## H diffusion along the coincidence interface of Rh(111) with Al-terminated α-Al2O3(0001), 3:1 supercell match, relative rotation 30°, with the strain (-2.2% and -2.2%) applied to Al₂O₃
RPBE results
remark: the same calculation in r2SCAN missed its lab check; an idealized interface; the cell's two interfaces act on each other across the thin layer
diffusion barrier of interstitial H along [-101]: 0.23 eV
diffusion barrier of interstitial H along [1-21]: 0.23 eV